{"formula": "W2GaC", "sg": "R3m", "xc": "vdW-DF-cx", "electronic density of states near the Fermi level (within about 0.2 eV) [states/eV per atom]": 0.611, "mean magnitude of the group velocity on the Fermi surface [10⁵ m/s]": 4.437}
{"formula": "MgLaNi2P2", "sg": "P-3m1", "case": "-1% biaxial strain in the (11-20) plane", "xc": "r2SCAN", "electronic density of states near the Fermi level (within about 0.2 eV) [states/eV per atom]": 0.463, "energy relative to the unstrained structure [meV per atom]": 2.085, "avg. in-plane stress (+ = tension) [GPa]": -2.168}
{"formula": "Sc6Ga2N", "sg": "Fm-3m", "xc": "AM05", "electronic density of states near the Fermi level (within about 0.2 eV) [states/eV per atom]": 0.868}
{"formula": "ScZr4Cu", "sg": "P4/mmm", "xc": "r2SCAN+SOC", "electronic density of states near the Fermi level (within about 0.2 eV) [states/eV per atom]": 1.176}
{"formula": "YGe3", "sg": "Cmcm", "xc": "AM05", "electronic density of states near the Fermi level (within about 0.2 eV) [states/eV per atom]": 0.312}
{"formula": "BaRh2GeAs", "sg": "I4mm", "case": "-1.5% biaxial strain in the (001) plane", "xc": "vdW-DF2", "electronic density of states near the Fermi level (within about 0.2 eV) [states/eV per atom]": 0.521, "energy relative to the unstrained structure [meV per atom]": 3.632, "avg. in-plane stress (+ = tension) [GPa]": -1.675}
{"formula": "Ca3PN3", "sg": "P4/mmm", "case": "on the lattice of Ca3BN3", "xc": "PBEsol", "electronic density of states near the Fermi level (within about 0.2 eV) [states/eV per atom]": 0.453}
{"formula": "Y3Pt2CuAl3", "sg": "P-62m", "xc": "HISS", "electronic density of states near the Fermi level (within about 0.2 eV) [states/eV per atom]": 0.450}
{"formula": "La2Zn2GeSn", "sg": "P-6m2", "xc": "HSE06", "electronic density of states near the Fermi level (within about 0.2 eV) [states/eV per atom]": 0.546, "G_VRH [GPa]": 51.85, "Young's modulus (Voigt–Reuss–Hill average) [GPa]": 124.5, "elastic stiffness coefficient c11 [GPa]": 155.5, "elastic stiffness coefficient c12 [GPa]": 43.28, "elastic stiffness coefficient c13 [GPa]": 35.03}
{"formula": "IrNiCuAl", "sg": "F-43m", "case": "on the lattice of IrPtCuAl", "xc": "PBEsol", "electronic density of states near the Fermi level (within about 0.2 eV) [states/eV per atom]": 0.531, "mean magnitude of the group velocity on the Fermi surface [10⁵ m/s]": 3.998, "maximum atom-resolved spin moment [μ_B]": 0.000, "Drude ħω_p (rms average over x, y and z) [eV]": 4.724, "bulk resistivity × MFP, directional mean [10⁻¹⁶ Ω m²]": 12.34}
{"formula": "BaIr2Ru", "sg": "R3m", "xc": "PBEsol", "electronic density of states near the Fermi level (within about 0.2 eV) [states/eV per atom]": 1.203, "mean magnitude of the group velocity on the Fermi surface [10⁵ m/s]": 2.697, "G_VRH [GPa]": 44.78, "Young's modulus (Voigt–Reuss–Hill average) [GPa]": 118.7, "elastic stiffness coefficient c11 [GPa]": 331.1, "elastic stiffness coefficient c12 [GPa]": 151.5}
{"formula": "AlCo3Ge2", "sg": "P6/mmm", "case": "on the lattice of SnCo3Ge2", "xc": "PBEsol", "electronic density of states near the Fermi level (within about 0.2 eV) [states/eV per atom]": 0.775, "spin polarization around the Fermi energy [%]": -17.88, "maximum atom-resolved spin moment [μ_B]": 0.080}
{"formula": "Mg3Cu2Sn", "sg": "P4/mmm", "xc": "PBEsol", "electronic density of states near the Fermi level (within about 0.2 eV) [states/eV per atom]": 0.320}
{"formula": "CuGaAl", "sg": "P4/nmm", "xc": "TPSS", "electronic density of states near the Fermi level (within about 0.2 eV) [states/eV per atom]": 0.282, "energy per atom referenced to the F-43m structure [meV per atom]": 5.72}
{"formula": "RhCu3", "sg": "P-6m2", "xc": "vdW-DF-C09", "electronic density of states near the Fermi level (within about 0.2 eV) [states/eV per atom]": 0.691, "mean magnitude of the group velocity on the Fermi surface [10⁵ m/s]": 4.505}
{"formula": "Ta2WCB2", "sg": "Amm2", "xc": "HISS+SOC", "electronic density of states near the Fermi level (within about 0.2 eV) [states/eV per atom]": 0.362}